Computed values

DFT-PBEsol predicts that the (100) surface of Ge2Si [C2/m] (5.9 Å film, hydrogen-capped) has an electron affinity χ of 3.1 eV.

DFT (LDA) gives the (110) surface of rutile SnO2 [P42/mnm] (13.5 Å film) an electron affinity χ of 7.1 eV. In the lab, SnO2 (rutile, P42/mnm) shows an electron affinity of 4.5 eV (approximate, from conduction band minimum versus vacuum).

DFT-PBE predicts that thallium gallium diselenide (100) [No. 140] (11.7 Å thick) has an electron affinity χ of 4.9 eV.

DFT-PBEsol predicts that the (11-20) surface of HgZnSe2 [P3m1] (6.2 Å film) has an electron affinity χ of 4.2 eV.

DFT-PBEsol gives CdMnS2 (11-20) [No. 160] (4.1 Å thick) (remark: not the ground state) an electron affinity χ of 4.2 eV.

hybrid DFT (HSE06) gives a sheet of Bi2PCl2I [Pmn21] (2 layers) an electron affinity χ of 3.9 eV.

DFT (r2SCAN) predicts that beta-silicon nitride (0001) [No. 176] (7.3 Å thick) has an electron affinity χ of 3.6 eV. In experiments on Si3N4 (amorphous), the electron affinity is 2.1 eV.

LAK predicts that a 2D form of In4Se3S (remark: doubtful) has an electron affinity χ of 4.0 eV.

DFT-PBE gives magnesium orthostannate (010) [No. 55] (9.8 Å thick) an electron affinity χ of 3.8 eV.

DFT-PBE predicts that Zn2SeTe (11-20) [No. 156] (4.2 Å thick) has an electron affinity χ of 3.1 eV.

DFT (LDA) gives the (110) surface of Ta2O5 [Cmmm] (11.1 Å film) an electron affinity χ of 4.5 eV. Experimentally, Ta2O5 (phase not stated) has an electron affinity of 3.2 eV.

DFT (LDA) predicts that a 2D form of ZrPtSe4 [No. 10] (thickness of 4 layers) (remark: doubtful: the cells may differ in a second way, such as a distortion that only some of them made, so their differences needn't come from the stated change) has an electron affinity χ of 5.2 eV.

DFT-PBE gives Na2MnCl4 (010) [No. 55] (6.0 Å thick) an electron affinity χ of 3.3 eV.

HSE06@PBE predicts that wurtzite magnesium sulphide (10-10) [No. 186] (3.5 Å thick) has an electron affinity χ of 2.5 eV.

AM05 predicts that Pb3SeTe2 (110) [No. 139] (12.7 Å thick) has an electron affinity χ of 3.5 eV.

hybrid DFT (HSE06) predicts that the (11-20) surface of LuF3 [P-3m1] (5.8 Å film) has an electron affinity χ of 1.5 eV.